First-principles data

When Zn3MgSeTe3 (No. 8) is calculated with DFT (r2SCAN), the E_f is -0.73 eV/atom. When Ba2SiSe4 (No. 11) is calculated with DFT (r2SCAN), the E_f is -1.71 eV/atom. When Ti2NSb (No. 194) is calculated with PET-OMAD-S (machine-learned potential), the E_f is -1.20 eV/atom. We ran PET-MAD-S 1.6 (machine-learned potential) on Sr8AsP5 (No. 82) and found that its E_f is -1.26 eV/atom.